a-InGaZnO4 (low density, 4.75 g/cc), In atom (bonded to 5 O at 2.05 to 2.31 Å), pristine, quenched model 5 by r2SCAN (remark: such values missed their lab check, which had only other elements; a learned potential made the glass) -> indium-115 quadrupolar coupling C_Q -267 MHz, EFG asymmetry parameter η 0.79